Simulation summary

[r²SCAN] AlGa2Ni2 (P-3m1): DOS within ~0.2 eV of EF = 0.244 states/eV per atom, free-carrier plasma energy averaged over all directions = 5.587 eV, unscreened plasma energy in the basal plane = 5.826 eV, c-axis Drude plasma frequency = 5.076 eV, orientation-averaged ρλ product = 13.47 10⁻¹⁶ Ω m², basal-plane ρλ = 12.42 10⁻¹⁶ Ω m²